First-principles data

strontium lutetium titanium oxide SrLu2TiO6 in P2_1, no. 4 by DFT (r2SCAN) → density 7.70 g/cm³, decomposition energy (negative if stable) 82 meV/atom, atomization energy per atom 6.79 eV per atom